Computed values

When the transition state of the gas-phase addition Ta((CH3)3CN)(N(CH3)2)3 + CH3OH → Ta((CH3)3CNH)(N(CH3)2)3(CH3O) (singlet PES) is calculated with ωB97X-D3(BJ), the absolute value of the imaginary frequency is 1416 cm-1 and the sum of Hirshfeld charges on the atoms of the first reactant is 0.09 e.
When the transition state of the gas-phase abstraction Ru(PhEt)(chd) + H → Ru(cyclo[C(CHCH3)CHCHCHCHCH])(chd) + H2 (doublet path; PhEt: ethylbenzene, chd: 1,3-cyclohexadiene) is calculated with ωB97X-D3(BJ), the absolute value of the imaginary frequency is 1394 cm-1, the sum of Hirshfeld charges on the atoms of the first reactant is 0.02 e and the total spin population on the atoms of the first reactant is 0.55.
When the transition state for conversion of TiBr4 and CH3OH into Ti(CH3O)Br3 and HBr by homogeneous vapor-phase protonolysis (singlet PES) is calculated with ωB97X-D3(BJ), the absolute value of the imaginary frequency is 845 cm-1 and the sum of Hirshfeld charges on the atoms of the first reactant is -0.09 e.
We ran ωB97X-D3(BJ) on the transition state for conversion of SiH2I2 and HCl into SiH2ClI and HI by homogeneous vapor-phase protonolysis (singlet PES) and found that its absolute value of the imaginary frequency is 229 cm-1 and its sum of Hirshfeld charges on the atoms of the first reactant is -0.22 e.
We ran ωB97X-D3(BJ) on the transition state of the gas-phase oxidative addition Ru(dmbd)(CO)2 + CH3CH2I → Ru(C2H5)(dmbd)I(CO)2 (singlet path; dmbd: 2,3-dimethylbutadiene) and found that its absolute value of the imaginary frequency is 461 cm-1 and its sum of Hirshfeld charges on the atoms of the first reactant is 0.00 e.
We ran ωB97X-D3(BJ) on the transition state of the gas-phase silylation AlCl3 + SiH4 → Al(SiH3)Cl2 + HCl (singlet path) and found that its absolute value of the imaginary frequency is 772 cm-1, its Al–H bond length (additional bond between the reactants) is 1.89 Å, its Al-H MBO (additional reactant–reactant bond) is 0.15 and its sum of Hirshfeld charges on the atoms of the first reactant is -0.06 e.
We ran ωB97X-D3(BJ) on the activated complex through which MoO2I2 and Al(CH3)3 exchange ligands in the gas phase to form MoO2(CH3)I and Al(CH3)2I (singlet PES) and found that its absolute value of the imaginary frequency is 105 cm-1, its O–Al bond length (additional bond between the reactants) is 1.99 Å, its O-Al MBO (additional reactant–reactant bond) is 0.38 and its sum of Hirshfeld charges on the atoms of the first reactant is 0.21 e.
When the transition state of the gas-phase oxidative addition Rh(C2H4)2(acac) + HCl → RhH(C2H4)2(acac)Cl (singlet path; acac: acetylacetonate) is calculated with ωB97X-D3(BJ), the absolute value of the imaginary frequency is 670 cm-1 and the sum of Hirshfeld charges on the atoms of the first reactant is 0.20 e.
We ran ωB97X-D3(BJ) on the transition state of the gas-phase ligand exchange Rh(Me-amd)(CO)2 + BH3 → RhH(CO)2 + BH2N(C(CH3)(NCH3))(CH3) (singlet path, step 2 of 2; Me-amd: N,N'-dimethylacetamidinate) and found that its absolute value of the imaginary frequency is 123 cm-1 and its sum of Hirshfeld charges on the atoms of the first reactant is 0.15 e.
When the activated complex through which SiCl(CH3)3 and Si2H6 exchange ligands in the gas phase to form SiHCl(CH3)2 and CH3SiH2SiH3 (singlet PES) is calculated with ωB97X-D3(BJ), the absolute value of the imaginary frequency is 327 cm-1, the Si-Si bond length, additional bond between the reaction partners is 2.62 Å, the additional inter-reactant Si–Si bond order (Mayer) is 0.31 and the sum of Hirshfeld charges on the atoms of the first reactant is 0.05 e.
We ran ωB97X-D3(BJ) on the activated complex through which GaF3 and BH3 exchange ligands in the gas phase to form GaHF2 and BH2F (step 2 of 2 on the singlet surface) and found that its absolute value of the imaginary frequency is 189 cm-1, its Ga–B bond length (additional bond between the reactants) is 2.58 Å, its Ga-B MBO (additional reactant–reactant bond) is 0.17 and its sum of Hirshfeld charges on the atoms of the first reactant is -0.06 e.
When the transition state of the gas-phase abstraction Rh(Me-amd)(CO)2 + OH → Rh(CH3NC(CH2)NCH3)(CO)2 + H2O (doublet path; Me-amd: N,N'-dimethylacetamidinate) is calculated with ωB97X-D3(BJ), the absolute value of the imaginary frequency is 1346 cm-1, the Rh–O bond length (additional bond between the reactants) is 2.27 Å, the Rh-O MBO (additional reactant–reactant bond) is 0.47, the sum of Hirshfeld charges on the atoms of the first reactant is 0.19 e and the total spin population on the atoms of the first reactant is 0.84.
When the transition state for gas-phase oxidative addition of H2 to RuH2(PF3)3 to give RuH4(PF3)3 (step 2 of 2 on the singlet surface) is calculated with ωB97X-D3(BJ), the absolute value of the imaginary frequency is 53 cm-1 and the sum of Hirshfeld charges on the atoms of the first reactant is 0.09 e.
We ran ωB97X-D3(BJ) on the transition state of the gas-phase reaction Hf(N(CH3)2)3Cp + Si(OH)(NH2)3 → Hf(OSi(NH2)3)(N(CH3)2)3 + CpH (singlet path; second reactant: a molecular model of a silanol on nitride; surface modeled: silicon nitride) (remark: another of the model's groups binds in the highest saddle, which may lie too low) and found that its absolute value of the imaginary frequency is 1365 cm-1, its Hf–N bond length (additional bond between the reactants) is 2.49 Å, its Hf-N MBO (additional reactant–reactant bond) is 0.37 and its sum of Hirshfeld charges on the atoms of the first reactant is -0.09 e.
We ran ωB97X-D3(BJ) on the transition state of the gas-phase ligand exchange Ir(C2H4)2Cp + AlH3 → IrH(C2H4)2 + AlH2Cp (step 1 of 2 on the singlet surface) and found that its absolute value of the imaginary frequency is 343 cm-1, its Ir–Al bond length (additional bond between the reactants) is 3.04 Å, its Ir-Al MBO (additional reactant–reactant bond) is 0.15 and its sum of Hirshfeld charges on the atoms of the first reactant is 0.22 e.
When the transition state of the gas-phase ligand exchange MoF6 + BCl3 → MoClF5 + BCl2F (singlet path, step 1 of 2) is calculated with ωB97X-D3(BJ), the absolute value of the imaginary frequency is 241 cm-1 and the sum of Hirshfeld charges on the atoms of the first reactant is 0.05 e.